PBE run on LaRhC2 in P4_1 finished: density = 7.23 g/cm³, energy above competing phases = 18 meV/atom, cohesive energy = 6.76 eV/atom, states at Fermi level = 0.11 per eV per atom